r2SCAN+rVV10 on rev-vdW-DF2 geometries gives an ordered monolayer of the amine C4H11N (R-NH2 → RNH2*, R = butyl) on adsorbate-free Co(0001) surface (molecular coverage 3.81 nm⁻², 1 per periodic cell) (remark: not checked against measurements; uncertain by about 0.2 μB) a change in spin moment of the ferromagnetic slab upon adsorption of -0.1 μB per molecule. PBEsol on r2SCAN geometries predicts that an added Co atom in a-HfO<sub>2</sub> (in the 0 charge state, mean over the most stable site of each cell) (remark: not checked against measurements; a learned potential made the glass; the glass settled further in some cells; an electronic state is unsure) has a heat of solution relative to bulk Co of 2.23 eV and a solution energy relative to an isolated Co atom of -3.59 eV. DFT (PBEsol) gives a 6-atom Al cluster on θ-TaN(0001), with a full layer of NH in the places of the next N (unreacted with the surface) (remark: the same calculation in r2SCAN+rVV10 missed its lab check; a lower flat form between the capping groups may have been missed; the flat form may be barely stable, or a saddle; an idealized termination) an energy of the heaped or upright form less the flat-lying form of -6.50 eV. rev-vdW-DF2 on r2SCAN+rVV10 geometries gives the reaction Ga-O + H2 → Ga-H + H-O of one molecule with one Ga-O bond in InGaZnO<sub>4</sub> glass (one representative bond, r = 2.01 Å, attacked atom Ga (neighbors O ×5), leaving atom O (neighbors Ga ×2, Zn ×2, angles to the bond 89°/106°/126°)) (remark: not checked against measurements; a learned potential made the glass; other bonds change too; the search is unsure in glasses with a metal) an energy of the molecular precursor state relative to the gas-phase molecule plus the empty glass of 1.86 eV. RPBE//rev-vdW-DF2 gives B2 RhAl [Pm-3m] a heat of formation at 298 K from harmonic phonons of -1.061 eV atom⁻¹. B2GP-PLYP-D3(BJ)//ωB97X-D3(BJ) gives gaseous Rh(acac)(cod) (name: (acetylacetonato)(1,5-cyclooctadiene)rhodium) (remark: not checked against measurements) a vertical ionization potential of 7.33 eV and an adiabatic IE of 7.17 eV. r2SCAN+rVV10 predicts that a free-standing (001) film of 6 cation layers cut from polar orthorhombic (Pca21) HfO2 (polar axis c, 1×2 cell, with 2 × (OH⁻ added on the positive face and H⁺ added on the negative face), doped with 1 Mg for Hf and 1 O vacancy per 52 Å² cell, dopants in the outermost cation layer at the polarization's negative face) (remark: not checked against measurements) has a solution energy (taking up rock-salt MgO and giving off monoclinic HfO2) of -0.194 eV per Mg. r2SCAN-D4//ωB97X-D3(BJ) gives the appearance of F⁺ from gaseous HfF<sub>4</sub>(NH<sub>3</sub>) under electron impact (co-products: HfF<sub>3</sub>(NH<sub>3</sub>) + 2 e⁻) (remark: not checked against measurements) a minimum energy thermochemically required for the reaction at 0 K of 24.52 eV.